compound & case & method & remark & result \\
\hline
the reaction CH3C(CH2)N* + O* → CH3C(CH)N* + OH* on W(110) & - & RPBE//rev-vdW-DF2 & not checked against measurements & ΔE$_{rxn}$ (species adsorbed separately) 0.75 eV \\
monoclinic HfO$_2$ & substitutional B on the Hf site (B$_{\mathrm{Hf}}$), charge 0, spin 1/2, about C1 symmetry & DD-PBE0 on HSE06 geometries & - & total net spin on boron atoms 0.00 electrons; total net spin on hafnium atoms -0.02 electrons; total net spin on oxygen atoms 1.02 electrons \\
BH$_2$(ads) on B-precovered Mo(110) with an B areal density of 23.2 × 10^14 cm⁻² & 1.12 nm² cell & rev-vdW-DF2 & an adsorbed state may be short-lived & net adsorbate charge (Bader partitioning of the electron density) 0.17 e; work function shift upon adsorption -0.01 eV; highest harmonic wavenumber of the adsorbate 2612 cm⁻¹ \\
the reaction CCHCHCHC* → CHCHC* + CHC* on Rh(211) & - & rev-vdW-DF2 & - & breaking C–C bond length in the transition state 2.01 angstrom; magnitude of the imaginary frequency at the transition state in the rigid-slab approximation 493 cm⁻¹; net Bader charge of the adsorbate at the transition state -0.83 e; ZPE correction to the forward barrier -0.09 eV \\
unsupported (111) nanosheet comprising 5 cationic layers of orthorhombic Pca21-Hf$_{0.5}$Zr$_{0.5}$O$_2$ & polar axis c, Hf and Zr in alternate planes, with 4 × (O replaced by 2 F) on each face per 45 Å² cell & r²SCAN+rVV10 & not checked against measurements & mean bond length of F bound to 1 cation (at the polarization's negative face) 1.94 Å; mean Bader charge of F bound to 1 cation (at the polarization's negative face) -0.70 e; avg. F bond length (F CN = 2, negative polar face) 2.11 angstrom; mean Bader charge q$_B$ of fluorine with 2 cation neighbours at the negatively polarised face -0.73 e; avg. F bond length (F CN = 3, negative polar face) 2.25 angstrom; mean Bader charge q$_B$ of fluorine with 3 cation neighbours at the negatively polarised face -0.78 e \\
gas-phase reaction Ru(C2H5)Cp(CO)2 + HOSiH2OSiH2OH → Ru(OSiH2OSiH2OH)Cp(CO)2 + C2H6 & second reactant: a molecular model of a pair of neighbouring silanols; surface modeled: silica & r²SCAN-D4//ωB97X-D3(BJ) & not checked against measurements; a proton relay through the neighboring OH wasn't searched, and can be far lower; a lower saddle may exist & TS enthalpy at 298 K relative to separated reactants (singlet pathway, step 2 of 2) 134.6 kJ/mol \\
gaseous SF5 & name: sulfur pentafluoride & ωB97M-V//ωB97X-D3(BJ) & - & change in cation energy upon geometry optimization from the neutral structure -1.96 eV; anion energy change on optimisation from the neutral molecule's geometry -1.57 eV \\
m-phase ZrO$_2$ (P21/c) containing magnesium at 3.12% and molybdenum at 3.12% of all cations & stress-free, one quasi-random Zr30MgMoO64 cell & DFT-PBEsol & not checked against measurements & shortest lattice parameter of the pseudocubic cell 5.118 angstrom; intermediate pseudocubic lattice constant 5.198 angstrom; pseudocubic long-axis length 5.288 angstrom \\
gaseous NHCHCHNH & 10 Pa in 100 Pa of N2 & unimolecular rate theory on r²SCAN-D4//PBE0-D3(BJ) & the same calculation in ωB97M-V missed its lab check on main-group rates; faster routes may be missing & log k upper limit (base 10, k in s⁻¹) for total one-step unimolecular decomposition at 100 °C -33.1; log k upper limit (base 10, k in s⁻¹) for total one-step unimolecular decomposition at 200 °C -22.4; log k upper limit (base 10, k in s⁻¹) for total one-step unimolecular decomposition at 300 °C -15.5; log k upper limit (base 10, k in s⁻¹) for total one-step unimolecular decomposition at 400 °C -10.7; minimum possible temperature for the overall single-step unimolecular decomposition rate to reach 0.01 s⁻¹ 740 °C \\
Ga-Zn-O in the amorphous phase (Ga:Zn at. ratio 1:2) & Ga atom (neighbours O at 1.87, 1.92 and 2.02 Å; H at 1.55 Å; nearest metal Zn at 2.82 Å; 1.55 Å from the defect) at an O vacancy holding one H (charge +1; as H on metal; the missing O was bonded to 2 Ga and 1 Zn; nearest metals Ga at 1.7 Å, Zn at 2.9 Å, Ga at 3.0 Å, Zn at 3.4 Å and Zn at 3.4 Å) & LAK ΔSCF on r²SCAN geometries & not checked against measurements; a learned potential made the glass; without the cell's charged background, about 0.2 eV higher per unit of positive charge & E$_B$(Ga 2p) − ⟨E$_B$(Ga 2p, defect-free film)⟩ 0.25 eV \\
atomic F adsorbed on hydroxylated MgO(111), with 13.1 bridging OH per nm² & coverage 1.09 per nm² & RPBE-D3//r²SCAN+rVV10 & not checked against measurements; a self-trapped state could be lower; the gap nearly closes, so it's sensitive to the cell and method; at best metastable, as a reacted form is lower in r2SCAN+rVV10 & ΔE$_{ads}$ (negative means binding) -2.30 eV; adsorption energy per half F$_2$ molecule consumed, free F$_2$ as reference -1.33 eV \\
aqueous equilibrium [Sr(H2O)9]²⁺ + C2H4O7P2⁴⁻ ⇌ [Sr(C2H4O7P2)(H2O)5]²⁻ + 4 H2O & ligand, in any protonation state: 1-hydroxyethane-1,1-diphosphonate & r²SCAN-D4/SMD//B3LYP-D4 with 12 explicit outer waters & the same calculation in ωB97M-V/SMD missed its lab check; the method's mean absolute error on like measurements is 1.9 log units & log stability constant (log₁₀ K) at 25 °C 10.2 \\